Computed values

According to r2SCAN with HSE06 band edges, a sodium contact on zinc selenide (001) (remark: this method failed a lab check: a barrier's change between two contacts on one III–V crystal; this method failed a lab check: a barrier's change between two nitrides or other such compounds on Si or Ge) has an n-SBH of 0.01 eV and a p-SBH of 2.28 eV.